We ran HSE06 on r2SCAN geometries on an In atom (bonded to 6 O; 3.09 Å from the defect) at an O vacancy holding one H (charge -1; as H on metal; the missing O was bonded to 3 In and 1 Zn; nearest metals Zn at 1.6 Å, In at 1.9 Å, In at 2.4 Å, In at 2.4 Å and Ga at 3.5 Å) in glassy InGaZnO₄ (remark: such values missed their lab check, which had only other elements; a learned potential made the glass; metals trap two of the electrons, and in HSE06 such forms are almost never as stable as charge +1) and found that its quadrupole coupling C_Q of ¹¹⁵In is 293 MHz.